With HSE06, we obtain for a Hf monovacancy in monoclinic HfO2 (spin state with total moment 0 μB for defect charge 0 and 1 μB for defect charge -1) a mass-weighted structural difference ΔQ = (Σ mi ΔR_i²)^½ between charge states 0 and -1 of 5.47 amu^½ Å and a largest single-atom relaxation between charge states 0 and -1 of 0.79 Å.

Calculations on a Si-on-N antisite in β-Si3N4 [P6_3/m] (3-fold Si-coordinated N site, mean distance 1.73 Å, total magnetic moment 0 μB for q = +1 and 1 μB for q = 0) with HISS (remark: one charge is never the lowest (negative U)) yield a mass-weighted structural difference ΔQ = (Σ mi ΔR_i²)^½ between charge states +1 and 0 of 3.51 amu^½ Å and a largest single-atom relaxation between charge states +1 and 0 of 0.56 Å.